Calculated properties

Calculations on outward diffusion of C at the Si-terminated tetragonal WSi2(112) surface (1.2 C atoms/nm², from its most stable site up to 2.15 Å deep to that on the surface) with rev-vdW-DF2 + harmonic transition-state theory (remark: not checked against measurements; a lower route may have been missed) yield a log₁₀[k(200 °C)/s⁻¹] of 8.9, a log₁₀[k(300 °C)/s⁻¹] of 9.7 and a log₁₀[k(400 °C)/s⁻¹] of 10.2.

With HSE06 (partly with r2SCAN force constants) + T-matrix and Boltzmann transport, we obtain for an indium atom occupying an aluminum lattice site (In(Al)) in α-aluminium oxide (R-3c) (charge state 0, defect concentration 1×10²⁰ cm⁻³, T = 300 K, within the RTA) (remark: the same calculation in r2SCAN missed its lab check) a vibrational frequency below which modes carry 50% of the phonon heat flux of 4.8 THz and a phonon mean free path (MFP) at which cumulative κ reaches 50% of the total of 37 nm.

Calculations on an O atom (bonded to 2 Al at 1.68 to 1.69 Å with an angle of 131°; 3.0 Å into the amorphous Al2O3 from the interface) in a stack of Al2O3 on InGaZn4O7 (both amorphous) with PBEsol ΔSCF on HSE06 geometries (remark: atoms' shifts narrowly missed their lab check; one small model of the interface; includes this model's interface dipole) yield a ΔBE(O 1s) vs. the amorphous InGaZn4O7 interior mean of -0.78 eV, an initial-state (IS) term of the O 1s core-level shift (CLS) with the mean line inside the amorphous InGaZn4O7 taken as zero of -2.13 eV and a final-state contribution to the O 1s core-level shift relative to the mean line inside the amorphous InGaZn4O7 of 1.35 eV.

With B2GP-PLYP-D3(BJ)//ωB97X-D3(BJ), we obtain for the polar dissociation of an isolated TaF5(AsH3) molecule to TaF5⁻ and AsH3⁺ by electron impact (remark: not checked against measurements) a thermochemical reaction threshold ΔE(0 K) of 9.12 eV.

Calculations on the gas-phase reaction MoOF4 + SiCl(OSiH3)3 → Mo(OSi(OSiH3)3)ClF4 (second reactant: a molecular model of a chloride; surface modeled: silica) with ωB97X-D3(BJ) yield a q_Hirshfeld(Mo) in the first reactant of 1.13 e, a second reactant's reacting Si–Cl bond length of 2.06 Å, a Si-Cl Mayer BO (reacting bond, reactant 2) of 1.12 and a Hirshfeld charge q(Si) at the reaction centre of the second reactant of 0.57 e.

Calculations on CH3NHCH2* → CH3NHCH* + H* on the Si-terminated CoSi2(111) surface with harmonic transition-state theory on r2SCAN+rVV10//rev-vdW-DF2 (remark: the same calculation in rev-vdW-DF2 missed its lab check on barriers) yield a log10(kf/s⁻¹) at 200 °C of 9.1, a log10(kf/s⁻¹) at 300 °C of 10.0, a log10(kf/s⁻¹) at 400 °C of 10.6 and a common logarithm of the rate constant of the back reaction in s⁻¹ per site, at 300 °C and unit coverages of 9.9.

Calculations on the reaction O-H* + Hf(NEtMe)4 → O-Hf(NEtMe)3* + HNEtMe (Hf(NEtMe)4 = tetrakis(ethylmethylamido)hafnium) on methylated amorphous SiO2 as a model for SiOCH, with 2.8 Si–CH3 nm⁻² and 1.4 OH nm⁻² (supercell area 1.45 nm², p_gas = 10 Pa) with transition-state theory on rev-vdW-DF2//r2SCAN+rVV10 (remark: this method missed its lab check on sticking probabilities; an upper limit; no saddle was found; one patch of a glass that a learned potential made; the slab may have a lower form) yield a log10 of the probability of reaction per gas-surface collision at 250 °C of 0.0.

Calculations on the CH2CHCC/Mo(321) adsorption system with RPBE//rev-vdW-DF2 (remark: the same calculation in rev-vdW-DF2 missed its lab check) yield a formation energy (reference species: CH4(g), H2(g)) of 3.98 eV.

Calculations on the reaction [C2H6N]* + HfCl4 → Cl* + [C2H6N]HfCl3 at a full inhibitor layer of tris(dimethylamino)(methyl)silane (bound by SiMe(NMe2)3 → SiC5H15N2* + C2H6N*; 1.3 per nm²) on clean W(110) (1.48 nm² supercell) with optB88-vdW//r2SCAN+rVV10 (remark: not checked against measurements; an unconfirmed saddle) yield a transition-state level, with the zero of energy at the separated reactants of 1.03 eV and an activation energy Ea referenced to the adsorbed state of 1.60 eV.

With r²SCAN, we obtain for 1/2[110](001) slip in silicon carbide (F-43m) (slip between atomic layers separated by 1.09 Å) a Burgers vector magnitude of the slip of 3.080 Å.

With scalar-relativistic ωB97M-V, we obtain for an isolated system of one neutral hydrogen atom and one neutral yttrium atom (pair energy minus the sum of the isolated-atom energies, lowest state found) (remark: not checked against measurements) a V(r = 0.6 Å) of 64.88 eV, a V(r = 0.7 Å) of 39.06 eV, a V(r = 0.8 Å) of 23.99 eV, a V(r = 0.9 Å) of 14.82 eV, a V(r = 1 Å) of 8.970 eV and a V(r = 1.1 Å) of 5.061 eV.

With HISS, we obtain for substitutional vanadium in silicon (spin magnetic moments of 1 and 2 μB in charge states 0 and -1, respectively) (remark: the spin is unsure; this method missed its lab check) a (0/-) acceptor level above the valence band of 0.32 eV and a (0/-) acceptor level below the conduction band of 1.10 eV.

With r²SCAN, we obtain for the asymmetric 44.4° grain boundary (1 -11 5)/(-1 -1 1) (Σ21) in CsCl-type RuAl a largest-hole radius (distance to nearest atomic nucleus) of 2.13 Å.

Calculations on a rocksalt MgO/BeO (110) superlattice (space group Pm, 5 then 1 cation planes repeated, no applied stress) with PBEsol (remark: not checked against measurements) yield a wavenumber of the lowest-lying optic mode at the Brillouin-zone centre (24-atom cell, no LO–TO splitting) of 167 cm-1 and a Gamma-point frequency of the top optical branch (24-atom cell, nonanalytic term omitted) of 950 cm-1.

Calculations on Ru(i) migration in tantalum metal (P4_2/mnm) with PBEsol on r2SCAN geometries (remark: not checked against measurements) yield a solution energy at the highest saddle point, relative to bulk Ru of 3.41 eV.

Calculations on the reaction Si-H + NH3 → Si-NH2 + H2 of one molecule with one Si-H bond in Si44N62H26 supercell representing amorphous SiN:H with 20 at% H (attack at Si bearing 1 H and 3 N, leaving H attached to 1 Si, one 1.46 Å bond chosen as representative) with r2SCAN on r2SCAN+rVV10 geometries (remark: the same calculation in r2SCAN+rVV10 missed its lab check on reaction energies; the glass is a bond-switching model) yield an energy of reaction (referenced to the free gas and pristine glass, with the byproduct desorbed to the gas phase, negative when favorable) of -0.29 eV.

With HSE06-D3//r2SCAN+rVV10, we obtain for H2S on Si0.5Ge0.5(100) whose Si–Ge dimers carry OH on Si and H on Ge, alternating sides along the row (molecularly adsorbed at 0.82 per nm²) (remark: not checked against measurements; one random arrangement of the alloy) a ΔE_ads (negative means binding) of -0.49 eV.

Calculations on the electron-induced dipolar dissociation of gaseous CH3CCl3 into Cl⁻ and CH3CCl2⁺ (parent molecule: 1,1,1-trichloroethane) with CCSD(T)//ωB97X-D3(BJ) (remark: not checked against measurements) yield a thermochemical reaction threshold ΔE(0 K) of 7.29 eV.

Calculations on an O atom (bonded to 1 In, 1 Ga and 1 Zn; 2.73 Å from the defect) at an O vacancy (charge 0; the missing O was bonded to 1 In, 1 Ga and 2 Zn; nearest metals Ga at 1.5 Å, Zn at 1.5 Å, In at 2.2 Å, Zn at 2.5 Å and Zn at 3.6 Å) in melt-quenched amorphous InGaZnO4 (quench rate 3 K/ps) with LAK on r2SCAN geometries (remark: such values missed their lab check; a learned potential made the glass) yield a ¹⁷O quadrupolar coupling constant C_Q of 5.46 MHz.

With LAK, we obtain for a V_O in a stack of (010) m-HfO2 between (001) TiN electrodes (site in the monoclinic-phase HfO2 film with 3 Hf bonds, 4.3 Å from the electrode's outermost plane at interface 1, 9.4×10¹³ cm⁻²) (remark: one site in one model; not checked against measurements) an E_form (EF = electrode Fermi level, μ referenced to molecular O2) of 6.17 eV, a ΔE_scav for this O taking an inner N site of the electrode, with the N displaced towards or into the interface, negative if favorable of 6.43 eV, a ΔE(O at this site + existing V_N in electrode → O on the N site), negative if downhill of 1.73 eV and an energy change on moving this site's O atom to the closer interface (negative if energetically favorable) of -0.37 eV.

Calculations on Mg-doped polar orthorhombic Hf0.5Zr0.5O2 (Pca2₁) with Mg on 3.12% of cation sites and charge-compensating vacancies on 1.56% of O sites ((001) film, equibiaxial strain 0%, one SQS realization, cell contents Zr16Hf15MgO63) with r²SCAN (remark: not checked against measurements) yield a mean static k value at fixed strain of 23.5, an out-of-plane static relative permittivity of the film, strain-clamped of 25.3, a mean optical dielectric constant of 4.80, a clamped static relative permittivity along a (long axis) of 20.3, a κ along b (static, fixed strain) of 25.1 and a low-frequency dielectric constant along [001], the polar axis, at constant strain of 25.3.

Calculations on a vacuum-separated ZrO2 (001) slab containing 6 cation layers and constructed from the monoclinic structure (space group P21/c) (with 2 adsorbed H2O per face in a 27 Å² surface unit cell) with HSE06 on r2SCAN+rVV10 geometries (remark: not checked against measurements) yield a formation energy relative to monoclinic P21/c bulk and gas-phase H2O at 0 K of 5.9 meV per cation.

With scalar-relativistic ωB97M-V, we obtain for an isolated system of one neutral iodine atom and one neutral mercury atom (lowest electronic state found, classical scattering, repulsive part of the potential, vs. center-of-mass energy) (remark: not checked against measurements) a MTCS at 100 eV of 5.98 Å², a MTCS at 300 eV of 3.96 Å², a MTCS at 1000 eV of 2.31 Å² and a MTCS at 3000 eV of 1.29 Å².

With LAK ΔSCF on r2SCAN geometries, we obtain for an O atom (of a hydroxyl; neighbours Zn at 2.05 Å (which has 4 O), In at 2.23 Å (6 O), In at 2.25 Å (6 O); H at 0.979 Å; 0.98 Å from the defect) at interstitial H (charge -1; as a hydroxyl; nearest metals In at 2.6 Å, Zn at 2.6 Å, In at 2.6 Å, In at 2.6 Å and Zn at 2.7 Å) in In-Ga-Zn oxide (amorphous, 2:1:1 metal atomic ratio) (remark: a learned potential made the glass; it may ionize in a larger cell; metals trap two of the electrons, and in HSE06 such forms are almost never as stable as charge +1; without the cell's charged background, about 0.2 eV higher per unit of positive charge) a ΔBE(O 1s) relative to the O mean in the defect-free film of 1.67 eV.